Calculated properties

At the r2SCAN meta-GGA level, monoclinic Al₂In₂PAsSb₂ (Cm, no. 8) shows a maximum zone-centre vibrational frequency of the computational cell of 351.5 cm-1 and a ΔH_mix relative to In₄PAsSb₂ (Cm) and Al₄PAsSb₂ (Cm) of 11.32 meV per atom.
At the HSE06 hybrid DFT level, triclinic Cd₄ZnHgSe₆ (P1, no. 1) shows a maximum zone-centre vibrational frequency of the computational cell of 195.1 cm-1 and a ΔH_mix relative to Cd₂HgSe₃ (Cc) and Cd₂ZnSe₃ (Cc) of 2.866 meV per atom.
At the DFT (PBEsol) level, tetragonal HfZrIr₂As₂ (P-4m2, no. 115) shows a maximum zone-centre vibrational frequency of the computational cell of 246.1 cm-1 and a ΔH_mix relative to ZrIrAs (F-43m) and HfIrAs (F-43m) of -0.316 meV per atom.
At the MACE-MPA-0 (machine-learned potential) level, monoclinic Nb₂VWAl₂ (C2/m, no. 12) shows a maximum zone-centre vibrational frequency of the computational cell of 435.0 cm-1 and a ΔH_mix relative to NbVAl (Imma) and NbWAl (Imma) of -6.050 meV per atom.
At the HSE06 hybrid DFT level, AlGaS2Se (Cm) shows a maximum zone-centre vibrational frequency of the computational cell of 438.8 cm-1.
At the HSE06 hybrid DFT level, tetragonal AgAuAl₂S₄ (I-4, no. 82) shows a maximum zone-centre vibrational frequency of the computational cell of 443.2 cm-1.
At the r2SCAN meta-GGA level, KRhTe2 (C2/m) shows a maximum zone-centre vibrational frequency of the computational cell of 194.0 cm-1.
According to r2SCAN meta-GGA, orthorhombic Mg₂LiCuV₂O₈ (Amm2, no. 38) has a maximum zone-centre vibrational frequency of the computational cell of 891.4 cm-1 and a ΔH_mix relative to MgCuVO₄ (Cmcm) and MgLiVO₄ (Cmcm) of 0.571 meV per atom.
At the BEEF-vdW level, tetragonal MgInI₂Cl (P4/mmm, no. 123) shows a maximum zone-centre vibrational frequency of the computational cell of 330.3 cm-1.
At the r2SCAN+D3(BJ) level, monoclinic Ga₂S₅ (C2/m, no. 12) shows a maximum zone-centre vibrational frequency of the computational cell of 421.1 cm-1.
At the DFT (PBEsol) level, trigonal CdMg₂S₃ (P3m1, no. 156) shows a maximum zone-centre vibrational frequency of the computational cell of 369.7 cm-1.
At the r2SCAN meta-GGA level, rhombohedral Na₂LiInCl₆ (R3, no. 146) shows a maximum zone-centre vibrational frequency of the computational cell of 283.4 cm-1.
At the DFT (PBEsol) level, monoclinic Cs₂KRbO₄Cl₂ (Cm, no. 8) shows a maximum zone-centre vibrational frequency of the computational cell of 1185 cm-1 and a ΔH_mix relative to CsRbO₂Cl (Cm) and CsKO₂Cl (Cm) of 0.578 meV per atom.
At the r2SCAN meta-GGA level, rhombohedral CsLaS₂ (R3m, no. 160) shows a maximum zone-centre vibrational frequency of the computational cell of 243.3 cm-1.
According to r2SCAN+D3(BJ), monoclinic SrCaBr₄ (P2/m, no. 10) has a maximum zone-centre vibrational frequency of the computational cell of 219.6 cm-1.
At the vdW-DF-cx level, Na3AgBr3I (Pm-3m) shows a maximum zone-centre vibrational frequency of the computational cell of 209.0 cm-1.